Calculated properties

Formula	Functional	Remark	Result
film of NiAl(110) on Ta<sub>2</sub>N(10-10)	r2SCAN+rVV10	-	work of separation 3.33 J/m²; shortest distance across 2.01 Å; contact potential 0.65 eV
V3Si on Si(111), with segregated Cl	r2SCAN with HSE06 band edges	this method failed its lab check	electron barrier 0.43 eV; hole barrier 0.69 eV
CaAu<sub>5</sub>/Ge(110) metal-semiconductor junction	r2SCAN with HSE06 band edges	this method failed its lab check	electron barrier 0.62 eV; hole barrier 0.03 eV
film of V<sub>2</sub>AlC(0001) on BaO(100)	r2SCAN+rVV10	this method failed a lab check: work of separation	work of separation 1.09 J/m²
In0.125Al0.1875Ga0.6875N/GaN on GaN(10−10)	HSE06 + SOC	-	electron barrier from the first layer into the second 0.128 eV; calculated first layer's gap 3.024 eV; calculated second layer's gap 3.222 eV
film of Pt<sub>2</sub>B(0001) on Cu<sub>2</sub>CdSnTe<sub>4</sub>(101)	r2SCAN+rVV10	-	shortest distance across 2.62 Å; interface dipole 0.79 eV
film of SrS(100) on PdS<sub>2</sub>(001)	r2SCAN+rVV10	-	work of separation 0.37 J/m²; shortest distance across 3.12 Å; interface dipole -0.42 eV
crystalline HfTi on amorphous HfO2 with 4.5 O/nm² between them	r2SCAN	a learned potential made the glass	work function of the parted electrode 3.985 eV; unrelaxed work of separation 4.077 J/m²
V3Si on AlSb(110)	r2SCAN with HSE06 band edges	this method failed a lab check: a barrier's change between two contacts on one III–V crystal; this method failed a lab check: a barrier's change between two nitrides or other such compounds on Si or Ge	electron barrier 0.86 eV; hole barrier 0.71 eV
InGaAs<sub>2</sub>(001) [zincblende (100)]/ZnSe(100) heterostructure, coincidence cell 2	r2SCAN+rVV10 with HSE06 band edges	not checked against measurements	valence offset (film less substrate) 0.66 eV; conduction offset (film less substrate) -1.12 eV
In0.0625Ga0.9375As0.625Sb0.375/In0.25Ga0.75As0.5625Sb0.4375 on InP(001)	HSE06 + SOC	-	electron barrier from the first layer into the second -0.031 eV; hole barrier from the first layer into the second -0.091 eV; calculated first layer's gap 0.613 eV; calculated second layer's gap 0.491 eV
HfRu/3C-SiC(100) metal-semiconductor junction	r2SCAN	-	interface energy 1.69 J/m²
I41/amd TbPO4(100) on I4/mcm BaTe2(101)	r2SCAN+rVV10	-	work of separation 0.93 J/m²; shortest distance across 2.64 Å; interface dipole 0.53 eV
SrMnO<sub>3</sub>(111)/Ba<sub>3</sub>P<sub>2</sub>O<sub>8</sub>(0001) heterostructure	r2SCAN+rVV10 with HSE06 band edges	-	valence offset (film less substrate) 0.56 eV; conduction offset (film less substrate) -4.55 eV
Fm-3m ErSb(100) on P4mm BaTiO3(100)	r2SCAN+rVV10	this method failed a lab check: work of separation	work of separation 1.10 J/m²
film of α-W(100) on PbClF(001)	r2SCAN+rVV10	this method failed a lab check: work of separation	work of separation 1.39 J/m²
film of Ba<sub>3</sub>GeO(010) on Cu<sub>2</sub>WS<sub>4</sub>(001)	r2SCAN+rVV10	-	work of separation 0.78 J/m²; shortest distance across 3.09 Å; interface dipole -2.47 eV
AgAlTe<sub>2</sub>(110)/BiOF(001) heterostructure	r2SCAN+rVV10 with HSE06 band edges	-	valence offset (film less substrate) 3.08 eV
CoSi<sub>2</sub>/AlSb(110) metal-semiconductor junction	r2SCAN	-	interface energy 1.33 J/m²
crystalline Mo3Pt on amorphous HfO2	r2SCAN	a learned potential made the glass	work function of the parted electrode 4.089 eV; unrelaxed work of separation 3.017 J/m²
I4/mmm TiGa3(112) on Pnma NaMgF3(010)	r2SCAN+rVV10	-	shortest distance across 2.10 Å; interface dipole 0.83 eV
film of KLaO<sub>2</sub>(10-14) on TaRuSb(110)	r2SCAN+rVV10	-	work of separation 1.14 J/m²; shortest distance across 1.89 Å; interface dipole -2.42 eV
Fd-3m Si(100) on I4/mcm KN3(001)	r2SCAN+rVV10	-	work of separation 0.82 J/m²; shortest distance across 1.76 Å; interface dipole 0.40 eV
TiCu2Al on 6H-SiC(0001)	r2SCAN	-	interface energy 2.00 J/m²